Ba1 Ca3 Te4 (space group P6₃/mmc, no. 194), T/K = 300 by r²SCAN+rVV10 → frequency at 50% cumulative lattice thermal conductivity 50 cm^-1, frequency at 90% cumulative lattice thermal conductivity 93 cm^-1
As1 Se2 (space group C2, no. 5) by r²SCAN+SOC → ratio of electrical conductivity to relaxation time at 600 K without doping 5.1e-05 ×10¹⁸ per Ω m s, ratio of electrical conductivity to relaxation time at 900 K without doping 0.0055 ×10¹⁸ per Ω m s
alpha-Ca₂P₂O₇, T/K = 300 by DFT (r2SCAN) → a-axis lattice thermal conductivity of a single 100 nm grain 1.3 W/(m·K), b-axis lattice thermal conductivity of a single 100 nm grain 1.2 W/(m·K), grain-interior phonon thermal conductivity parallel to c at 100 nm grain size 1.2 W/(m·K)
Cu2 S2 Sr1 (space group Pnma, no. 62) by DFT (r2SCAN) → mean vibrational wavenumber of the Sr sublattice 116 cm^-1, mean vibrational wavenumber of the Cu sublattice 110 cm^-1, mean vibrational wavenumber of the S sublattice 236 cm^-1
Lu1 O4 S5 U4 (space group I4/mmm, no. 139) by DFT (r2SCAN) → DOS at the Fermi level (SOC included) 0.36 per eV per atom
As4 K8 Ti1 (space group Fd3̄m, no. 227) by r²SCAN+rVV10 → mean vibrational wavenumber of the K sublattice 108 cm^-1, mean vibrational wavenumber of the Ti sublattice 225 cm^-1, mean vibrational wavenumber of the As sublattice 116 cm^-1
O3 Sn2 (space group R3̄, no. 148) by r²SCAN+rVV10 and r²SCAN → Froehlich coupling parameter of the electron polaron 1.87, polaron binding energy for electrons 123 meV, electron polaron effective mass 1.5 m₀, valence-band Fröhlich constant 1.48, E_bind of the hole polaron 98 meV, m* (hole polaron) 0.89 m₀
Al2 Ba1 Bi2 O7 (space group R32, no. 155) by DFT (r2SCAN) → static relative permittivity 11.5
Ni2 Pt1 S6 (space group C2/m, no. 12) by r²SCAN and r²SCAN+rVV10 → max. polar LO freq. 379 cm^-1
B1 Na2 O3 Rb1 (space group Pmmn, no. 59) by DFT (r2SCAN) → static relative permittivity 6.5
beta-CdUO₄, T/K = 600 by DFT (r2SCAN) → lattice contribution to the thermal conductivity 4.5 W/(m·K), lattice thermal conductivity κl in the absence of isotopic disorder 4.5 W/(m·K), lattice thermal conductivity κL for 100 nm grains 3.7 W/(m·K), thermal diffusivity α (lattice only) 1.6 mm²/s, volumetric heat capacity at constant volume 2.75 MJ/(m³ K), heat-capacity-weighted anharmonic phonon linewidth as a percentage of frequency 6.2
Cs2Al2Si3O10 (space group Fdd2) by DFT (r2SCAN) (remark: signs depend on the cell's orientation) → Pockels coefficient r33 0.86 pm/V, Pockels coefficient r23 -0.50 pm/V, Pockels coefficient r13 0.40 pm/V, Pockels coefficient r42 0.34 pm/V, Pockels coefficient r51 -0.20 pm/V